Calculated properties

BeCN2 (space group I-4m2), (100) surface, 14.8 Å film; LDA; E_vac − E_VBM 6.18 eV
orthorhombic AgScSe2(100) (space group P2_12_12_1), thickness t = 7.9 Å; HSE; E_vac − E_VBM 6.17 eV
monoclinic Pb3SSeTe(110) (space group P2_1/m), thickness t = 7.7 Å; GGA-PBEsol; E_vac − E_VBM 4.69 eV
CrCl3, ultrathin sheet; r²SCAN; E_vac − E_VBM 7.45 eV
SnGeO4 (space group I41md), (110) surface, 9.2 Å film; HISS; E_vac − E_VBM 10.00 eV
monoclinic GaKSe2(001) (space group C2/c), thickness t = 21.4 Å; HISS; E_vac − E_VBM 6.21 eV
tetragonal Al2CuAgSe4(100) (space group I-42m), thickness t = 5.6 Å; r²SCAN; E_vac − E_VBM 5.74 eV
monoclinic NbSr2N3(001) (space group C2/c), thickness t = 6.2 Å; r²SCAN; E_vac − E_VBM 3.88 eV
rhombohedral H3OBr (space group R3m), ultrathin sheet, N = 2 layers; TASK (remark: doubtful); E_vac − E_VBM 8.15 eV
monoclinic CdCs2AsH(010) (space group P2_1/m), thickness t = 4.5 Å; GGA-PBEsol; E_vac − E_VBM 2.86 eV
trigonal Al2Ga3InN6(10-10) (space group P31m), thickness t = 14.5 Å; r²SCAN+rVV10; E_vac − E_VBM 6.16 eV
HgSrO2, (11-20) slab, around 12 angstroms thick, outermost mercury swapped out for magnesium; HSE; E_vac − E_VBM 5.21 eV